Computed values

Q: What does DFT-r2SCAN give for ScGaGeSiO7 (P1)?
A: The avg. distance from Ga to its 6 NNs is 2.026 Å.

Q: What does DFT-r2SCAN give for Th3Rh3Al2Ga (Amm2)?
A: The avg. distance from Ga to its 6 NNs is 2.799 Å.

Q: What does DFT-PBEsol give for ScGa2AlN4 (P2/m)?
A: The avg. distance from Ga to its 6 NNs is 2.125 Å.

Q: What does DFT-PBEsol give for Na4Ni2AlGaF14 (C2/m) (remark: not the ground state; doubtful)?
A: The avg. distance from Ga to its 6 NNs is 1.904 Å.

Q: What does DFT-PBEsol give for Li3AlGa2O6 (C2/m)?
A: The avg. distance from Ga to its 6 NNs is 1.998 Å and the avg. distance from Al to its 6 NNs is 1.931 Å.

Task: estimate the DFT-PBEsol result for Sc2Ga2SiO8 (C2/m).
Answer: avg. distance from Ga to its 6 NNs 2.009 Å

Q: What does DFT-PBEsol give for Rb2K2AlGa3H16 (Fmmm)?
A: The avg. distance from Ga to its 6 NNs is 1.797 Å.

Task: estimate the DFT-PBEsol result for Hf4AgZnGa6 (C2/m).
Answer: avg. distance from Ga to its 6 NNs 2.609 Å

Task: estimate the PBE+D3(BJ) result for Sb2InGaSe4Te2 (Cm).
Answer: avg. distance from Ga to its 6 NNs 2.837 Å and avg. distance from In to its 6 NNs 2.843 Å

Task: estimate the DFT-PBEsol result for GdAl2GaO6 (Cm).
Answer: avg. distance from Ga to its 6 NNs 2.053 Å and avg. distance from Gd to its 6 NNs 2.258 Å

Task: estimate the DFT-PBEsol result for Sc2Nb2Al3GaSb4 (Cm).
Answer: avg. distance from Ga to its 6 NNs 2.830 Å and avg. distance from Al to its 6 NNs 2.815 Å

Q: What does DFT-PBE give for Sc3Ga2N5 (C2/m)?
A: The avg. distance from Ga to its 6 NNs is 2.197 Å.

Task: estimate the DFT-PBEsol result for Y2ScGaN4 (C2/m).
Answer: avg. distance from Ga to its 6 NNs 2.312 Å

Q: What does DFT-PBE give for ScGaN2 (C2/m)?
A: The avg. distance from Ga to its 6 NNs is 2.188 Å.